LiMn$_2$Ga(111) surface [Fm$\bar{3}$m] by r2SCAN -> E$_{surf}$ 1.29 J m⁻²
HgBeTe2 [P42/m], (121) surface by r2SCAN+rVV10 -> E$_{surf}$ 0.32 J m⁻²
NaIn$_3$(211) surface [Pm$\bar{3}$m] by r2SCAN -> E$_{surf}$ 0.43 J m⁻²
TaMn(210) surface [Pm$\bar{3}$m], no spin by r2SCAN -> E$_{surf}$ 3.66 J m⁻²
La$_2$Ni$_2$In(320) surface [Pbam], no spin by r2SCAN -> E$_{surf}$ 1.05 J m⁻²
ordered Cs$_{0.875}$Li$_{0.125}$Sn(111) surface [Pa$\bar{3}$] by r2SCAN (remark: may be polar) -> E$_{surf}$ 0.24 J m⁻²
TaNb$_2$(101) surface [I4/mmm] by r2SCAN -> E$_{surf}$ 2.52 J m⁻²
DyPtAu(10$\bar{1}$0) surface [P$\bar{6}$2m] by r2SCAN -> E$_{surf}$ 1.35 J m⁻²
LiGa$_2$SbSe$_2$(116) surface [I$\bar{4}$m2] by r2SCAN+rVV10 -> E$_{surf}$ 0.49 J m⁻²
Y$_8$CoRhPd$_6$Sb$_8$(100) surface [F$\bar{4}$3m] by r2SCAN+rVV10 -> E$_{surf}$ 1.27 J m⁻²
Hg$_2$XeF$_6$(131) surface [Cmce] by r2SCAN -> E$_{surf}$ 0.18 J m⁻²
niobium diarsenide(20$\bar{1}$) surface [C2/m] by r2SCAN -> E$_{surf}$ 1.10 J m⁻²